DFT results

a ferroelectric o-phase (Pca21) Hf0.5Zr0.5O2 (001) layer between two grounded N-terminated NbN (111) contacts (8 cation planes thick, ordered alloy, rock-salt NbN strained to fit the film, abrupt single-domain model, polarization counted from cubic fluorite) was studied in PBEsol with a finer k-mesh on r2SCAN+rVV10 geometries (remark: the same calculation in HSE06 missed its lab check; an electrode reconstructed), where its hole barrier height for polarization directed toward the interface equals 0.74 eV.